First-principles data

compound  symmetry  case  functional  result
TiNbPb₂O₆  #123  +2.4% biaxial strain in the (110) plane  LDA  cell length a 3.958 Å; unit-cell parameter c 8.091 Å; calculated density 8.539 g/cc; average nearest-neighbor distance 2.132 Å; shortest Ti–X distance (X in the first shell) 1.979 Å; d_max from Ti to its first coordination shell 2.007 Å
CuLi₂As  #225  -  GGA-PBEsol  formation energy from the elements -0.32 eV atom⁻¹